{"formula": "Ag5I4Cl", "sg": "R3m", "xc": "r2SCAN+rVV10", "mean atomic volume [Å^3/atom]": 32.8}